First-principles data

Sc located at the Σ7 (321)[-111] symmetrical tilt grain boundary in body-centred cubic Mo (area per solute atom of 0.93 nm²) was studied in RPBE (remark: only its sign in r2SCAN was checked against measurements), where its Rice-Wang change in work of separation per solute atom, solute at its most stable site on either fracture surface (negative if embrittling) equals -0.43 eV.

Ta at the Σ11 (332)[1-10] symmetric tilt grain boundary of fcc Cu (area per solute atom of 1.20 nm²) was studied in DFT-r2SCAN (remark: only its sign was checked against measurements), where its free-surface minus interface segregation energy per solute atom (Rice-Wang, negative = embrittling), with the solute at its as-cleaved surface site equals 0.75 eV and its segregation-induced change in ideal work of fracture per unit area, solute staying at its as-cleaved site equals 0.10 J/m2.